We ran GLLB-SC on Cd3Zn5S4Se4 in P3m1 and found that its CBM effective mass is 0.14 m₀.
When tetragonal PbVO2H in P4/mmm, tetragonal is calculated with PBEsol+DMFT, the largest local d moment surviving at long times in the paramagnet is 1.728 μB, the largest unscreened (instantaneous) d-shell local moment is 2.162 μB and the quasi-particle mass in units of the bare band mass is 4.924.
We ran rVV10 on trigonal Hf2TaZrS8 in P3m1, trigonal and found that its density of states N(E) averaged over approximately E_F ± 0.4 eV is 0.263 states/eV per atom, its Voigt–Reuss–Hill shear modulus is 26.20 GPa, its modulus of elasticity (Hill average) is 64.85 GPa, its elastic stiffness constant C11 is 137.7 GPa, its elastic stiffness constant C12 is 30.00 GPa and its elastic stiffness constant C13 is 11.61 GPa.
We ran DFT (r2SCAN) on Ag9Cu in P4/m (+3% biaxial strain in the (100) plane, other dimensions held) and found that its density of states N(E) averaged over approximately E_F ± 0.2 eV is 0.278 states/eV per atom, its strain energy E_s is 19.05 meV per atom and its average in-plane stress (tensile positive) is 5.661 GPa.
We ran DFT-LDA on tetragonal Pb4Hf3O10 in I4/mmm, tetragonal and found that its computed E_gap is 2.10 eV.
We ran DFT (r2SCAN) on hexagonal MgAg5 in P-62m, hexagonal and found that its density of states N(E) averaged over approximately E_F ± 0.2 eV is 0.271 states/eV per atom.
We ran r2SCANh on monoclinic Mg2SnCdSe4 in C2/m, monoclinic (in the unit cell of Mg2SnZnSe4) and found that its computed smallest direct gap is 2.359 eV.
We ran HSE12s on Cs2CdAsH in P21/m and found that its energy at which optical absorption first reaches 10 per micrometre is 2.314 eV, its reflectivity R(λ = 589 nm) is 24.66 %, its refractive index at a wavelength of 589 nm is 2.973, its optical extinction coefficient at a wavelength of 589 nm is 0.035, its refractive index at a wavelength of 193 nm is 1.667 and its optical extinction coefficient at a wavelength of 193 nm is 1.251.
We ran DFT (r2SCAN) on In2Al2PSb3 in P4mm and found that its computed E_gap is 0.00 eV.
When CaIn2GeO6 in R-3 is calculated with DFT (PBEsol), the CBM effective mass is 0.32 m₀.
When triclinic C10H2F4O2Te in P-1, triclinic is calculated with rVV10, the computed E_gap is 2.27 eV.
We ran DFT (r2SCAN) on monoclinic Pb6STe5 in C2/m, monoclinic and found that its computed E_gap is 0.91 eV.
We ran PET-OMat-S (machine-learned potential) on monoclinic SnSi5 in P2/c, monoclinic and found that its Voigt–Reuss–Hill shear modulus is 49.12 GPa, its modulus of elasticity (Hill average) is 121.0 GPa, its VRH Poisson's ratio is 0.232, its empirically predicted hardness H_V is 7.417 GPa, its longitudinal sound velocity v_l (polycrystalline) is 6.654 km s⁻¹ and its S-wave velocity of the polycrystalline material is 3.930 km s⁻¹.
We ran PET-MAD-S 1.6 (machine-learned potential) on trigonal ordered Cd0.5Hg0.5S0.5Te0.5 in P3m1, trigonal ((11-20) in-plane biaxial strain of +1%) (remark: without LO-TO splitting) and found that its top zone-centre optical mode is 233 cm^-1.
We ran DFT (r2SCAN) on hexagonal ScV2 in P6/mmm, hexagonal ((0001) in-plane biaxial strain of +3%) and found that its out-of-plane strain normal to (0001) is -1.966 %.
When trigonal caesium hexafluoromanganate(IV) (Cs2MnF6) in P-3m1, trigonal ((0001) in-plane biaxial strain of +2%) is calculated with DFT (PBEsol), the largest atomic spin magnetic moment is 2.700 μB, the magnetocrystalline anisotropy energy (positive for an easy axis) is 0.009 meV per atom, the MAE per unit volume (positive for easy-axis anisotropy) is 0.083 MJ/m³, the element-resolved orbital moment for the most magnetic element is -0.025 μB, the strain energy E_s is 1.654 meV per atom and the average in-plane stress (tensile positive) is 1.063 GPa.